Calculated properties

Within MS-B86bl, ytterbium oxide chloride in R-3m (remark: 4f levels left out) is found to have a theoretical E_g of 4.93 eV.

Eu2O2Se in P-3m1 was studied in PBEsol, where its near-Fermi-level density of states (DOS, window half-width ≈ 0.4 eV) equals 2.119 states/eV per atom, its spin polarisation near the Fermi level equals 97.09 %, its maximum zone-centre vibrational frequency of the computational cell equals 440.3 cm-1 and its highest spin magnetic moment among all atomic sites equals 6.136 μB.